Computed values

r²SCAN predicts that the (100) surface of NbPd7 (space group I4/mmm) (3.9 Å film) has a mean NN distance of 2.598 Å, a film thickness measured between the outermost atomic centers of 2.977 Å and a minimum nearest-neighbour distance of 2.485 Å. TASK predicts that a neutral Te-on-Sb antisite (site 4 of 4) in Sb4SeTe5 (space group Imm2) (30-atom cell) (remark: doubtful: the cells may differ in a second way, such as a distortion that only some of them made, so their differences needn't come from the stated change) has a density of electronic states g(E) within roughly 0.4 eV on either side of the Fermi level of 0.447 states/eV per atom. r²SCAN gives the (110) surface of Hf5Rh4Zn (space group P4/mmm) (9.3 Å film) a surface energy per unit area of 1.6 J/m2. r²SCAN gives Ta₄Pt₅Ge₅ (space group P1, No. 1) a lattice parameter a of 6.035 Å, a unit cell dimension b of 7.340 Å and a c-axis lattice parameter of 7.343 Å. GAM gives Nb₃FeCu (space group Fmmm, No. 69) (remark: doubtful: it includes the strain energy of another functional's geometry) a heat of formation of 0.4 eV per atom. r²SCAN gives the Na₆MgSn₂(010) surface (space group C2/m, No. 12) (10.9 Å film) a density of electronic states g(E) within roughly 0.2 eV on either side of the Fermi level of 0.165 states/eV per atom. rev-vdW-DF2 predicts that HfTiS2Se2 (space group P2/m) has a density of electronic states g(E) within roughly 0.4 eV on either side of the Fermi level of 0.216 states/eV per atom. PBEsol gives CsCaHClF (space group Pmmm, No. 47) a B_0 of 32 GPa.